First-principles data

[r²SCAN] layered hexagonal (held flat) AlN with Mg on 8.33% of the cation sites and Hf on 8.33% of the cation sites, clamped to the wurtzite phase's (0001) plane at -1% biaxial strain, one quasi-random Al40Mg4Hf4N48 cell (remark: not checked against measurements): relative energy (wurtzite film = 0) = 401.1 meV per formula unit
[PBEsol] planar-constrained hexagonal h-AlN with 16.7% of the cations replaced by Ca and 16.7% by Hf, in-plane cell vectors of the wurtzite phase's (0001) plane scaled by 0% biaxial strain, one special quasi-random Al₃₂Ca₈Hf₈N₄₈ cell (remark: not checked against measurements): relative energy (wurtzite film = 0) = 272.9 meV per formula unit
[LDA] planar-constrained hexagonal h-AlN with 16.7% of the cations replaced by Mg and 16.7% by Zr, in-plane cell vectors of the wurtzite phase's (0001) plane scaled by +1% biaxial strain, one special quasi-random Al₃₂Mg₈Zr₈N₄₈ cell (remark: not checked against measurements): relative energy (wurtzite film = 0) = 157.1 meV per formula unit
[HSE06 on r2SCAN+rVV10 geometries] AlN with 6.25% cation-site Zr doping compensated by 2.08% cation-site vacancies in the layered-hexagonal (h-BN-type) phase, layers held planar, in-plane cell vectors of the wurtzite phase's (0001) plane scaled by +1% biaxial strain, one special quasi-random Al₄₄Zr₃N₄₈ cell (remark: not checked against measurements): relative energy (wurtzite film = 0) = 257.8 meV per formula unit
[PBEsol] AlN:O in the held-flat layered hexagonal structure, O on 6.25% of anion sites, compensating cation vacancies on 2.08% of cation sites, clamped to the wurtzite phase's (0001) plane at -2% biaxial strain, Al47N45O3 cell (remark: not checked against measurements): relative energy (wurtzite film = 0) = 523.3 meV per formula unit